Computed values

We ran hybrid DFT (HSE06) on F on O's site next to Ti on Hf's site in HfO2 [Pca21] (in its lowest form at each charge) (remark: the supercell may bias an open shell's anisotropy; not checked against measurements) and found that its strain derivative of the formation energy in charge state 0 under tensile biaxial strain in the (001) plane is 34 meV/% and its formation energy change per unit tensile strain under [100] uniaxial stress, defect charge 0 is 11 meV/%. We ran one-shot HSE06 on r²SCAN+rVV10 orbitals and geometries on a free-standing (101) film of 6 cation layers cut from rutile (P42/mnm) TiO2 (2×1 cell, with 1 H2O taken up on each face per 50 Å² cell) (remark: not checked against measurements; sensitive to the arrangement of H) and found that its change in ionization potential relative to the bare film (from the bulk VBM, averaged over both surfaces) is -0.47 eV. When the Si–O bond-breaking step in the wet etching of SiO₂ (modeled by the Si(OH)₂F-OSi(OH)₃ cluster) by aqueous HF with HCl (microsolvated by 3 additional H2O, c(preassociated etchant) = 1 mol/L, associative path) is calculated with ωB97M-V/SMD//B3LYP-D4 (remark: this method missed its lab check), the ΔE_elec of the product complex vs. separated reactants is -75.0 kJ mol⁻¹. We ran rev-vdW-DF2 on the reaction Al(C2H5)2I* → Al(C2H5)I* + C2H5* on Al-terminated θ-CuAl2(001) (remark: this method puts whole depositions too far uphill) and found that its ΔEr (each adsorbed species calculated separately) is -0.16 eV.